Computed values

Si3Sn (P-4m2), +1.6% biaxial strain in the (001) plane, other dimensions held / MACE-MPA-0 (machine-learned potential) / ΔE vs. the undeformed cell 5.927 meV per atom / average of the two in-plane principal stresses (tension taken as positive) 2.378 GPa
AlNO4 (P3121) / DFT (r2SCAN) / electron effective mass m* 0.57 m₀
Cd5Te8Zn3 (Cm) / Stillinger-Weber (force field) / bulk modulus K 47 GPa
As3LaSb2 (P-6m2) / r2SCAN+D3(BJ) (remark: doubtful) / electronic density of states near the Fermi level (within about 0.2 eV) 0.292 states/eV per atom
MoW3S2Se6, sheet / HSE06@PBE / calculated bandgap energy 2.09 eV
CoFeNbSi (F-43m), +3% strain along [110], no Poisson relaxation / DFT (PBE) / magnetization M 0.50 μB/atom
O6Si2Sn (C2) / DFT-LDA / calculated minimum direct energy gap 3.257 eV
BaTiO3 (C2221), +2.4% biaxial strain in the (001) plane, other dimensions held / PET-OMAD-S+D3(BJ) (machine-learned potential) / ΔE vs. the undeformed cell 13.64 meV per atom / average of the two in-plane principal stresses (tension taken as positive) 6.675 GPa